Calculated properties

| Compound | Symmetry | Case | Method | Result | experiment |
|---|---|---|---|---|---|
| delafossite CuYO<sub>2</sub> | R-3m | shear strain of +2.25% between the [0001] and [1-100] directions | PBEsol | strain energy E<sub>s</sub> 0.328 meV per atom; shear stress 0.309 GPa | - |
| InTe | R3m | - | r²SCAN+D3(BJ) | formation enthalpy -0.45 eV atom⁻¹ | InTe (I4/mcm): formation enthalpy = -17.2 kcal/mol (298 K) |